Simulation summary

According to r²SCAN, Rh5Sc2Te (space group Pbam, #55) has an unscreened Drude ħω_p of 2.47 eV, a smallest eigenvalue of the unscreened plasma frequency tensor of 1.69 eV, a lowest-energy plasmon of 12.42 eV, a total solar absorptance of an opaque surface of 42 %, a visible transmittance T_vis at a film thickness of 10 nm of 15 % and a hyperbolic bandwidth of 0.00 eV.
At the r²SCAN level, GaNiTi (space group P-6m2, #187) shows an unscreened Drude ħω_p of 4.01 eV, a smallest eigenvalue of the unscreened plasma frequency tensor of 3.55 eV, a lowest-energy plasmon of 14.97 eV, a total solar absorptance of an opaque surface of 46 %, a visible transmittance T_vis at a film thickness of 10 nm of 21 % and a hyperbolic bandwidth of 0.00 eV.
At the r²SCAN level, Bi3Au8Sr (space group P3m1, #156) shows an unscreened Drude ħω_p of 3.05 eV, a smallest eigenvalue of the unscreened plasma frequency tensor of 2.56 eV, a lowest-energy plasmon of 10.88 eV, a plasmonic figure of merit −ε′/ε″ at 633 nm of 0.25, a total solar absorptance of an opaque surface of 37 % and a visible transmittance T_vis at a film thickness of 10 nm of 17 %.
At the r²SCAN level, Al3Co4Ta (space group I4/mmm, #139) shows an unscreened Drude ħω_p of 3.39 eV, a smallest eigenvalue of the unscreened plasma frequency tensor of 2.20 eV, a lowest-energy plasmon of 21.04 eV, a total solar absorptance of an opaque surface of 51 %, a visible transmittance T_vis at a film thickness of 10 nm of 27 % and a hyperbolic bandwidth of 0.00 eV.
According to r²SCAN, SrMgGa2 (space group Pnma) has an unscreened Drude ħω_p of 3.07 eV, a smallest eigenvalue of the unscreened plasma frequency tensor of 2.34 eV, a lowest-energy plasmon of 11.61 eV, a total solar absorptance of an opaque surface of 46 %, a visible transmittance T_vis at a film thickness of 10 nm of 27 % and a hyperbolic bandwidth of 0.00 eV.
At the r2SCAN+rVV10 level, PtRh3Ba8 (space group R-3m, #166) shows an unscreened Drude ħω_p of 2.86 eV, a smallest eigenvalue of the unscreened plasma frequency tensor of 2.73 eV, a lowest-energy plasmon of 5.67 eV, a total solar absorptance of an opaque surface of 57 %, a visible transmittance T_vis at a film thickness of 10 nm of 37 % and a hyperbolic bandwidth of 0.00 eV.
According to r²SCAN, Al3RuCa2 (space group R-3m, #166) has an unscreened Drude ħω_p of 4.12 eV, a smallest eigenvalue of the unscreened plasma frequency tensor of 3.86 eV, a lowest-energy plasmon of 14.36 eV, a plasmonic figure of merit −ε′/ε″ at 633 nm of 0.12, a total solar absorptance of an opaque surface of 41 % and a visible transmittance T_vis at a film thickness of 10 nm of 26 %.
According to r²SCAN, VMn2Fe5 (space group I4/mmm) has an unscreened Drude ħω_p of 3.84 eV, a smallest eigenvalue of the unscreened plasma frequency tensor of 3.18 eV, a lowest-energy plasmon of 9.23 eV, a plasmonic figure of merit −ε′/ε″ at 633 nm of 0.01, a total solar absorptance of an opaque surface of 39 % and a visible transmittance T_vis at a film thickness of 10 nm of 20 %.
According to r²SCAN, Pt4ScCa2Si3 (space group P-4m2, #115) has an unscreened Drude ħω_p of 3.60 eV, a smallest eigenvalue of the unscreened plasma frequency tensor of 2.73 eV, a lowest-energy plasmon of 15.31 eV, a plasmonic figure of merit −ε′/ε″ at 633 nm of 0.27, a total solar absorptance of an opaque surface of 43 % and a visible transmittance T_vis at a film thickness of 10 nm of 40 %.
At the r²SCAN level, D019 PtCo3 shows an unscreened Drude ħω_p of 5.72 eV, a smallest eigenvalue of the unscreened plasma frequency tensor of 5.42 eV, a plasmonic figure of merit −ε′/ε″ at 633 nm of 0.33, a total solar absorptance of an opaque surface of 31 %, a visible transmittance T_vis at a film thickness of 10 nm of 12 % and a hyperbolic bandwidth of 0.00 eV.
According to r²SCAN, Al8Pd2Ir (space group C2/m, #12) has an unscreened Drude ħω_p of 4.57 eV, a smallest eigenvalue of the unscreened plasma frequency tensor of 3.84 eV, a lowest-energy plasmon of 17.49 eV, a plasmonic figure of merit −ε′/ε″ at 633 nm of 0.03, a total solar absorptance of an opaque surface of 40 % and a visible transmittance T_vis at a film thickness of 10 nm of 22 %.
According to r²SCAN, TiAg4Zn5 (space group P4/mmm) has an unscreened Drude ħω_p of 6.39 eV, a smallest eigenvalue of the unscreened plasma frequency tensor of 5.73 eV, a lowest-energy plasmon of 11.30 eV, a plasmonic figure of merit −ε′/ε″ at 633 nm of 0.53, a total solar absorptance of an opaque surface of 27 % and a visible transmittance T_vis at a film thickness of 10 nm of 24 %.
According to r²SCAN, Sn4Au2Cu (space group C2/m, #12) has an unscreened Drude ħω_p of 6.61 eV, a smallest eigenvalue of the unscreened plasma frequency tensor of 6.19 eV, a lowest-energy plasmon of 13.07 eV, a plasmonic figure of merit −ε′/ε″ at 633 nm of 1.1, a total solar absorptance of an opaque surface of 23 % and a visible transmittance T_vis at a film thickness of 10 nm of 18 %.
At the r²SCAN level, AuCuPd2 (space group R-3m, #166) shows an unscreened Drude ħω_p of 6.20 eV, a smallest eigenvalue of the unscreened plasma frequency tensor of 5.89 eV, a plasmonic figure of merit −ε′/ε″ at 633 nm of 0.59, a total solar absorptance of an opaque surface of 32 %, a visible transmittance T_vis at a film thickness of 10 nm of 26 % and a hyperbolic bandwidth of 0.00 eV.
At the r²SCAN level, AuCs4Se (space group I41/amd, #141) shows an unscreened Drude ħω_p of 1.16 eV, a smallest eigenvalue of the unscreened plasma frequency tensor of 0.72 eV, a lowest-energy plasmon of 1.15 eV, an energy width of the transparent range above the plasmon of 1.40 eV, a total solar absorptance of an opaque surface of 80 % and a visible transmittance T_vis at a film thickness of 10 nm of 94 %.
At the r²SCAN level, Sc3Co2Pt (space group P4/mmm) shows an unscreened Drude ħω_p of 5.07 eV, a smallest eigenvalue of the unscreened plasma frequency tensor of 4.55 eV, a lowest-energy plasmon of 13.03 eV, a total solar absorptance of an opaque surface of 47 %, a visible transmittance T_vis at a film thickness of 10 nm of 30 % and a hyperbolic bandwidth of 0.00 eV.
At the r²SCAN level, Al3Nb12Ta (space group Pmmm, #47) shows an unscreened Drude ħω_p of 3.00 eV, a smallest eigenvalue of the unscreened plasma frequency tensor of 2.92 eV, a lowest-energy plasmon of 19.99 eV, a plasmonic figure of merit −ε′/ε″ at 633 nm of 0.21, a total solar absorptance of an opaque surface of 34 % and a visible transmittance T_vis at a film thickness of 10 nm of 17 %.
At the r2SCAN+rVV10 level, SnSr2Sb2 (space group P4/mbm, #127) shows an unscreened Drude ħω_p of 3.64 eV, a smallest eigenvalue of the unscreened plasma frequency tensor of 3.54 eV, a lowest-energy plasmon of 12.45 eV, a plasmonic figure of merit −ε′/ε″ at 633 nm of 0.03, a total solar absorptance of an opaque surface of 49 % and a visible transmittance T_vis at a film thickness of 10 nm of 34 %.
At the r²SCAN level, ScY2 (space group R3m, #160) shows an unscreened Drude ħω_p of 2.53 eV, a smallest eigenvalue of the unscreened plasma frequency tensor of 1.48 eV, a lowest-energy plasmon of 12.12 eV, a plasmonic figure of merit −ε′/ε″ at 633 nm of 0.12, a total solar absorptance of an opaque surface of 44 % and a visible transmittance T_vis at a film thickness of 10 nm of 26 %.
At the r²SCAN level, Au3Ag2 (space group I4/mmm, #139) shows an unscreened Drude ħω_p of 8.49 eV, a smallest eigenvalue of the unscreened plasma frequency tensor of 7.51 eV, a plasmonic figure of merit −ε′/ε″ at 633 nm of 7.0, a total solar absorptance of an opaque surface of 17 %, a visible transmittance T_vis at a film thickness of 10 nm of 65 % and a hyperbolic bandwidth of 0.00 eV.
At the r²SCAN level, Y2LaSi4 (space group Immm, #71) shows an unscreened Drude ħω_p of 3.23 eV, a smallest eigenvalue of the unscreened plasma frequency tensor of 2.08 eV, a lowest-energy plasmon of 14.61 eV, a plasmonic figure of merit −ε′/ε″ at 633 nm of 0.05, a total solar absorptance of an opaque surface of 47 % and a visible transmittance T_vis at a film thickness of 10 nm of 31 %.
According to r²SCAN, Cu6CaSb2 (space group P4/mmm, #123) has an unscreened Drude ħω_p of 5.33 eV, a smallest eigenvalue of the unscreened plasma frequency tensor of 5.07 eV, a lowest-energy plasmon of 13.69 eV, a plasmonic figure of merit −ε′/ε″ at 633 nm of 0.40, a total solar absorptance of an opaque surface of 40 % and a visible transmittance T_vis at a film thickness of 10 nm of 40 %.
At the r²SCAN level, Dy5S7 (space group C2/m) shows an unscreened Drude ħω_p of 2.21 eV, a smallest eigenvalue of the unscreened plasma frequency tensor of 0.98 eV, a lowest-energy plasmon of 1.26 eV, an energy width of the transparent range above the plasmon of 0.22 eV, a total solar absorptance of an opaque surface of 77 % and a visible transmittance T_vis at a film thickness of 10 nm of 88 %.
At the r²SCAN level, Pd3MgB (space group Cc, #9) shows an unscreened Drude ħω_p of 4.09 eV, a smallest eigenvalue of the unscreened plasma frequency tensor of 3.56 eV, a plasmonic figure of merit −ε′/ε″ at 633 nm of 0.18, a total solar absorptance of an opaque surface of 42 %, a visible transmittance T_vis at a film thickness of 10 nm of 31 % and a hyperbolic bandwidth of 0.00 eV.
According to r²SCAN, SnZn2Rh4Zr (space group P4/mmm, #123) has an unscreened Drude ħω_p of 3.26 eV, a smallest eigenvalue of the unscreened plasma frequency tensor of 3.08 eV, a lowest-energy plasmon of 16.34 eV, a total solar absorptance of an opaque surface of 47 %, a visible transmittance T_vis at a film thickness of 10 nm of 17 % and a hyperbolic bandwidth of 0.00 eV.
At the r2SCAN+rVV10 level, Y8Si3Te4Se (space group R-3m, #166) shows an unscreened Drude ħω_p of 3.27 eV, a smallest eigenvalue of the unscreened plasma frequency tensor of 2.91 eV, a lowest-energy plasmon of 0.91 eV, an energy width of the transparent range above the plasmon of 0.00 eV, a total solar absorptance of an opaque surface of 62 % and a visible transmittance T_vis at a film thickness of 10 nm of 43 %.
According to r²SCAN, AlGaTa (space group Cmcm, #63) has an unscreened Drude ħω_p of 4.56 eV, a smallest eigenvalue of the unscreened plasma frequency tensor of 3.69 eV, a lowest-energy plasmon of 18.28 eV, a total solar absorptance of an opaque surface of 48 %, a visible transmittance T_vis at a film thickness of 10 nm of 27 % and a hyperbolic bandwidth of 0.00 eV.
According to r²SCAN, CdAgMgY (space group F-43m, #216) has an unscreened Drude ħω_p of 4.96 eV, a lowest-energy plasmon of 10.66 eV, a plasmonic figure of merit −ε′/ε″ at 633 nm of 0.49, a total solar absorptance of an opaque surface of 41 %, a visible transmittance T_vis at a film thickness of 10 nm of 49 % and a mean imaginary part of the interband dielectric function from 800 to 2500 nm of 31.
At the r²SCAN level, CaAu2Zn5 (space group Immm) shows an unscreened Drude ħω_p of 6.14 eV, a smallest eigenvalue of the unscreened plasma frequency tensor of 5.48 eV, a lowest-energy plasmon of 11.04 eV, a plasmonic figure of merit −ε′/ε″ at 633 nm of 0.92, a total solar absorptance of an opaque surface of 24 % and a visible transmittance T_vis at a film thickness of 10 nm of 22 %.
According to r2SCAN+U, V2NbSrO8 (space group P-3m1, #164) has an unscreened Drude ħω_p of 1.45 eV, a smallest eigenvalue of the unscreened plasma frequency tensor of 0.30 eV, a lowest-energy plasmon of 1.33 eV, an energy width of the transparent range above the plasmon of 2.41 eV, a total solar absorptance of an opaque surface of 81 % and a visible transmittance T_vis at a film thickness of 10 nm of 94 %.
At the r²SCAN level, RhNi3Mg4 (space group R-3m, #166) shows an unscreened Drude ħω_p of 4.82 eV, a lowest-energy plasmon of 14.76 eV, a plasmonic figure of merit −ε′/ε″ at 633 nm of 0.81, a total solar absorptance of an opaque surface of 35 %, a visible transmittance T_vis at a film thickness of 10 nm of 37 % and a hyperbolic bandwidth of 0.00 eV.
At the r²SCAN level, Ga3Ba2Si (space group Fmmm, #69) shows an unscreened Drude ħω_p of 1.86 eV, a smallest eigenvalue of the unscreened plasma frequency tensor of 1.46 eV, a lowest-energy plasmon of 10.91 eV, a total solar absorptance of an opaque surface of 58 %, a visible transmittance T_vis at a film thickness of 10 nm of 34 % and a hyperbolic bandwidth of 0.00 eV.